First-principles data

| compound | case | theory | remark | zero-point correction to the activation barrier (from the adsorbed state) [eV] | zero-point correction to the transition-state energy (relative to the separated reactants) [eV] | zero-point correction to the adsorption energy before reaction [eV] | zero-point correction to the reaction energy (from the separated reactants to the product) [eV] |
|---|---|---|---|---|---|---|---|
| clean TiN(100) | reaction Si2Cl6 → SiCl3* + SiCl3* (dissociative adsorption; SiCl3 = trichlorosilyl), 1.16 nm² cell | r2SCAN+rVV10 | - | -0.02 | -0.06 | -0.05 | -0.03 |
| amorphous SiO₂ surface with 1.4 free OH/nm² | etch step (*O)3SiF + H2O(g) → (*O)2SiF(OH) + *OH (H2O breaking the Si-O back bond), at the Si that starts bonded to F at 1.58, O at 1.62, O at 1.64 and O at 1.66 Å, whose 1.66 Å bond breaks, 1.45 nm² cell | r2SCAN+rVV10 | one patch of a glass that a learned potential made; one site of one small amorphous model; the surface is metastable, as it has a lower form | -0.05 | 0.04 | 0.09 | 0.13 |